First-principles data

According to CHGNet 0.3.0 (machine-learned potential), Be₅Pt (F4̄3m, #216) has a bulk modulus B of 156 GPa. At the GGA-PBEsol level, ordered In₀.₁₂₅Al₀.₈₇₅P₀.₆₂₅As₀.₃₇₅ (Cm, #8) shows an electron effective mass m* of 0.34 m0. According to GGA-PBEsol, ordered Ge₀.₂₅Si₀.₇₅O₂ (P2/m, #10) (-0.8% uniaxial strain along [100]) has a volume of 8.2 Å^3/atom. At the GGA-PBEsol level, TiMoN2 (P-6m2) (-2% biaxial strain in the (10-10) plane) shows a unit-cell edge length c of 5.418 Å, a mass density of 7.605 g/cm^3, an average distance from each atom to its closest neighbor of 2.111 Å, a d_min(Ti–first shell) of 2.127 Å, a maximum distance from Ti to its first-shell neighbors of 2.142 Å and a lattice strain Δd/d0 of the (101̄0) planes of 1.203 %.